Computed values

When antifluorite rubidium monoxide is calculated with r²SCAN+rVV10, the elastic constant (C11) is 67.0 GPa, the elastic constant (C12) is 11.8 GPa and the elastic constant (C44) is 5.9 GPa.
When K<sub>4</sub>MgPu<sub>3</sub>O<sub>12</sub> (space group Im-3m) is calculated with r²SCAN+U, the field gradient Vzz (K) is -0.185 ×10²¹ V/m², the field gradient's asymmetry (K) is 0.50, the quadrupole coupling size (K) is 0.269 MHz, the highest NQR line (K) is 0.140 MHz and the field gradient Vzz (Mg) is 0.00 ×10²¹ V/m².
We ran r2SCAN on Ti<sub>2</sub>Ta<sub>2</sub>Pt (space group I4/mmm) and found that its volume is 16.7 Å³/atom.
We ran r²SCAN+rVV10 shifted to the HSE06 gap on Tl2US2Br4 (space group C2/m) and found that its refractive index at long wavelengths is 2.26, its electronic permittivity is 5.13, its refractive index at 589 nm is 2.42, its birefringence at long wavelengths is 0.212, its birefringence at 589 nm is 0.240 and its onset of direct absorption at 1 per μm is 2.72 eV.
When ScGa<sub>3</sub> (space group P6<sub>3</sub>/mmc) is calculated with r2SCAN, the unscreened plasma energy of free electrons is 4.81 eV, the least unscreened plasma energy over polarisations is 4.27 eV, the lowest plasmon is 14.52 eV, the sunlight absorbed by an opaque piece is 34 %, the daylight through a 10 nm film is 10 % and the width of hyperbolic range is 0.00 eV.
When Sr<sub>5</sub>Sn<sub>2</sub> (space group Ibam) is calculated with r2SCAN, the states at the Fermi level per eV per atom of its element (Sr 4d) is 0.11, the states at the Fermi level per eV per atom of its element (Sn 5s) is 0.007 and the states at the Fermi level per eV per atom of its element (Sn 5p) is 0.074.
When MgCuAu6 (space group P4/mmm) is calculated with r2SCAN, the states at the Fermi level is 0.30 per eV per atom.
We ran r2SCAN on Ca<sub>2</sub>YCu<sub>2</sub>Al<sub>7</sub> (space group R-3m) and found that its permittivity at 633 nm (ε1) is -1.8 and its permittivity at 633 nm (ε2) is 25.
We ran r²SCAN+rVV10 on C<sub>20</sub>H<sub>10</sub>ClFN<sub>2</sub>O (space group P-1) and found that its energy above hull is 304 meV/atom, its cohesive energy is 5.56 eV/atom and its density is 1.62 g/cm³.
When CeCdI<sub>6</sub> (space group P-31m) is calculated with HSE06, the theoretical least direct gap is 1.66 eV, the theoretical band gap with spin-orbit coupling is 1.43 eV and the theoretical least direct gap with spin-orbit coupling is 1.43 eV.
We ran r2SCAN on Li<sub>2</sub>Mg<sub>3</sub>Ir<sub>2</sub>Al (space group P-4m2) and found that its states at the Fermi level is 0.29 per eV per atom.
We ran r²SCAN+rVV10 on C<sub>6</sub>H<sub>8</sub>I<sub>4</sub>N<sub>4</sub>Pb (space group C2/c) and found that its electrons per atom (filled shells, Pb 6s) is 2.0, its band centre from the valence band top (filled shells, Pb 6s) is -7.08 eV, its electrons per atom (filled shells, Pb 6p) is 1.6, its band centre from the valence band top (filled shells, Pb 6p) is -3.28 eV, its electrons per atom (filled shells, C 2p) is 2.4 and its band centre from the valence band top (filled shells, C 2p) is -6.33 eV.